Compound  Space group  Functional  Electronic DOS in a window of about ±0.2 eV centered on the Fermi energy [states/eV per atom]  Direction-averaged Drude plasma frequency [eV]  Orientation-averaged ρλ product [10⁻¹⁶ Ω m²]
monoclinic Ta3NbC2  Pm  r2SCAN  0.244  3.571  23.39